Calculated properties

MnHg (Pm-3m), on the lattice of MnZn; PBE; magnetic moment 1.3 μB/atom
CdHgZn2S4 (P1), Cm order with 54% unlike pairs; PET-OMat-S (machine-learned potential); mean atomic volume 23 Å³/atom
cubic BiNa3; PBE; modulus of rigidity (Hill average) 9.25 GPa; modulus of elasticity (Hill average) 23.93 GPa; elastic stiffness coefficient c11 22.24 GPa; elastic stiffness coefficient c12 17.80 GPa; elastic stiffness coefficient c44 21.37 GPa; ν_VRH 0.293
tetragonal ordered Hf0.5Zr0.25Ti0.25O2 (I-42m, No. 121), ε_biax = +3% in the (001) plane, all other strains zero; PBE; ⟨dNN⟩ 2.013 Å; shortest bond length from Ti to its first coordination sphere 1.882 Å; maximum distance from Ti to its first-shell neighbors 1.882 Å
monoclinic Co-Ni-Cu-Sn compound CoNi2Cu3Sn2 (Pm, No. 6), under uniaxial strain of +3% in the [100] direction, other dimensions fixed; PBEsol; ⟨dNN⟩ 2.571 Å; shortest bond length from Co to its first coordination sphere 2.602 Å; maximum distance from Co to its first-shell neighbors 2.908 Å
cubic hafnium indium nitride (Hf3InN4) (Pm-3m, No. 221); r2SCAN; calculated density 12.28 g/cm^3; ⟨dNN⟩ 2.285 Å; a 4.571 Å; mean distance between the indium site and the 6 closest atoms 2.285 Å
hexagonal V-Mn-Fe compound VMnFe4 (P-6m2, No. 187); PBEsol (remark: doubtful); E_f 0.0 eV per atom
CuAu-ordered Ga0.5Al0.5N, strained +1.5% in shear between [110] and [001]; PBEsol; total (electronic + ionic) dielectric constant 9